[VASP (PBE, half hole)] +1.5%-strained surface of H2N–Si–Si–H dimers: N 1s binding energy shift = -0.09 eV, Si 2p chemical shift for the left atom = 0.64 eV, ΔBE(Si 2p, right atom) = 0.22 eV
[r2SCAN ΔSCF with a full core hole] NC–Si–O–Si–OH dimers at +0.5% strain: N 1s binding energy shift = -0.82 eV, Si 2p chemical shift for the left atom = 1.58 eV, ΔBE(Si 2p, right atom) = 1.36 eV